Calculated properties

compound, symmetry, system, method, calculated SOC-included offset of the absorption edge above Eg [eV], SOC-included refractive index at a wavelength of 589 nm, "Δn (589 nm, with SOC)"
KCuTe, "P6₃/mmc, no. 194", "gap: HSE06, wavelength: 589, thickness: 500", "an independent-particle absorption spectrum with spin-orbit coupling (r2SCAN, with HSE06's shift)", 0.08, 2.84, 0.897